DFT results

Ti2S3Te in P3m1
functional: r²SCAN
density of states within about 0.2 eV of the Fermi level: 0.324 states/eV per atom

NiPt2Sc in #123
functional: HSE
density of states within about 0.2 eV of the Fermi level: 0.320 states/eV per atom
spin polarisation near the Fermi level: -60.31 %
shear modulus (Hill average): 95.69 GPa
Young's modulus (Hill average): 244.8 GPa
elastic constant C11: 328.8 GPa
elastic constant C12: 93.56 GPa

GaNi6Nb in #187
functional: GGA-PBEsol
density of states within about 0.2 eV of the Fermi level: 0.459 states/eV per atom
shear modulus (Hill average): 83.13 GPa
Young's modulus (Hill average): 221.6 GPa
elastic constant C11: 352.7 GPa
elastic constant C12: 165.6 GPa
elastic constant C13: 139.6 GPa

calcium pernitride (CaN2) in #139
functional: DFT-LDA
density of states within about 0.2 eV of the Fermi level: 0.416 states/eV per atom
mean Fermi velocity: 5.843 10⁵ m/s